Li5SeS2 (space group C2/m) by r2SCAN -> V/N 17.4 Å3/atom
PbCdC2N4 (space group I-42d) by r2SCAN+rVV10 -> enthalpy of formation 0.07 eV per atom
lanthanum(III) fluoride (space group P63/m) by r2SCAN -> D_calc 4.93 g/cm^3, E_compound − E_competing phases 46 meV/atom, E_coh 6.10 eV per atom [experimental value: LaF3 (P-3c1): cohesive energy 6.13 eV per atom (heats of formation); LaF3 (hexagonal, P-3c1): density 5.94 g/cm³]
Os5WB2 (space group P-6m2) by r2SCAN -> D_calc 19.33 g/cm^3, E_compound − E_competing phases 68 meV/atom, E_coh 7.71 eV per atom, total density of states (TDOS) at EF 0.63 per eV per atom